| formula | symmetry | system | theory | result |
|---|---|---|---|---|
| niobium arsenide | I4₁md, No. 109 | freestanding 2.95 nm thick membrane with (001) surface orientation, made, 20 atomic layers thick, inequivalent surfaces, Nb-terminated top covered by an ordered fluorine overlayer at 8.3 atoms nm⁻² | r²SCAN | z(F) − z(highest film atom) 1.42 Å; smallest F adatom–Nb nearest-neighbour separation 2.24 Å |
| cobalt | P6₃/mmc, No. 194 | freestanding 0.79 nm thick membrane with (0001) surface orientation, made, 4 atomic layers thick, top surface covered by an ordered fluorine overlayer at 9.6 atoms nm⁻² | PBEsol | z(F) − z(highest film atom) 1.36 Å; smallest F adatom–Co nearest-neighbour separation 1.97 Å |